Computed values

Q: What does r2SCAN+U give for RaLa2Cr2O7 (I4/mmm)?
A: The mean electron effective mass is 1.00 electron masses.